Calculated properties

rammelsbergite (NiAs2) (Pnnm), (010) surface, ending in As over Ni by r²SCAN -> specific surface energy 1.10 J m-2